Simulation summary

At the r2SCAN+rVV10 level, Be2Si2C3 (I-4m2) (temperature: 300, grain: 20) shows a κ_ph ∥ c (300 K, BTE, r2SCAN) of 54.93 W/(m·K).
At the r2SCAN+rVV10 level, Sc2Se2S (R-3m, No. 166) (temperature: 300) shows a κ_ph ∥ c (300 K, BTE, r2SCAN) of 1.20 W/(m·K).
According to DFT (r2SCAN), aluminum antimonate (Cmmm, No. 65) (temperature: 300) has a κ_ph ∥ c (300 K, BTE, r2SCAN) of 58.37 W/(m·K).
At the DFT (r2SCAN) level, PdIBr (P41212) (temperature: 300) shows a κ_ph ∥ c (300 K, BTE, r2SCAN) of 0.61 W/(m·K).
At the DFT (r2SCAN) level, barium nickelate (Pnma, No. 62) (temperature: 300) shows a κ_ph ∥ c (300 K, BTE, r2SCAN) of 3.29 W/(m·K).
At the DFT (r2SCAN) level, magnesium germanium nitride (I-42d, No. 122) (temperature: 300) shows a κ_ph ∥ c (300 K, BTE, r2SCAN) of 70.88 W/(m·K).
At the DFT (r2SCAN) level, PdPtS2 (Pmna) (temperature: 300) shows a κ_ph ∥ c (300 K, BTE, r2SCAN) of 43.05 W/(m·K).
According to DFT (r2SCAN), ZrBa4N4 (P-1, No. 2) (temperature: 300) has a κ_ph ∥ c (300 K, BTE, r2SCAN) of 1.08 W/(m·K).
According to DFT (r2SCAN), double perovskite Sr2AlTaO6 (Fm-3m) (temperature: 300, grain: 20) has a κ_ph ∥ c (300 K, BTE, r2SCAN) of 9.45 W/(m·K).
At the DFT (r2SCAN) level, Be2Al2O5 (Pna21) (temperature: 300) shows a κ_ph ∥ c (300 K, BTE, r2SCAN) of 27.04 W/(m·K).
According to DFT (r2SCAN), InAgSiTe4 (I-4, No. 82) (temperature: 300) has a κ_ph ∥ c (300 K, BTE, r2SCAN) of 1.97 W/(m·K).
According to DFT (r2SCAN), calcium magnesium oxide (R-3m, No. 166) (temperature: 300, grain: 20) has a κ_ph ∥ c (300 K, BTE, r2SCAN) of 16.28 W/(m·K).
At the DFT (r2SCAN) level, ZrSnO4 (Cmmm) (temperature: 300) shows a κ_ph ∥ c (300 K, BTE, r2SCAN) of 39.30 W/(m·K).
At the DFT (r2SCAN) level, Cs5SiBiAs2 (Pnma) (temperature: 300) shows a κ_ph ∥ c (300 K, BTE, r2SCAN) of 0.22 W/(m·K).
According to DFT (r2SCAN), Pa7LaO19 (R3m, No. 160) (temperature: 300) has a κ_ph ∥ c (300 K, BTE, r2SCAN) of 3.24 W/(m·K).
At the DFT (r2SCAN) level, zincblende zinc(II) sulfide (temperature: 300, grain: 20) shows a κ_ph ∥ c (300 K, BTE, r2SCAN) of 36.10 W/(m·K). When it is measured, the thermal conductivity is 27 W/(m K) (m-ZnS grade).
According to DFT (r2SCAN), MoO3 (Pc) (temperature: 300) has a κ_ph ∥ c (300 K, BTE, r2SCAN) of 3.55 W/(m·K).
According to DFT (r2SCAN), 4H-silicon carbide (temperature: 300) has a κ_ph ∥ c (300 K, BTE, r2SCAN) of 334.25 W/(m·K). When it is measured, the thermal conductivity is 345 W/(m K) (4H, single crystal, along c, 300 K, semi-insulating).
At the DFT (r2SCAN) level, CrLu2O6 (P4_2/nnm, No. 134) (temperature: 300) shows a κ_ph ∥ c (300 K, BTE, r2SCAN) of 2.23 W/(m·K).
According to DFT (r2SCAN), antiperovskite K3OI (temperature: 300) has a κ_ph ∥ c (300 K, BTE, r2SCAN) of 0.86 W/(m·K).
At the DFT (r2SCAN) level, InHg2LiTe4 (I-4, No. 82) (temperature: 300) shows a κ_ph ∥ c (300 K, BTE, r2SCAN) of 0.63 W/(m·K).
At the r2SCAN+rVV10 level, aluminum antimonide (P6_3mc, No. 186) (temperature: 300) shows a κ_ph ∥ c (300 K, BTE, r2SCAN) of 33.40 W/(m·K). In experiments on AlSb (cubic, F-43m), the thermal conductivity is 0.57 W/(cm K) (300 K).
According to DFT (r2SCAN), LuOSe (C2/m, No. 12) (temperature: 300) has a κ_ph ∥ c (300 K, BTE, r2SCAN) of 7.53 W/(m·K) and a lattice thermal conductivity enhancement on isotopic purification at 300 K (r2SCAN) of 2.2 %.
At the DFT (r2SCAN) level, MgSi9C9 (P3m1, No. 156) (temperature: 300) shows a κ_ph ∥ c (300 K, BTE, r2SCAN) of 51.16 W/(m·K).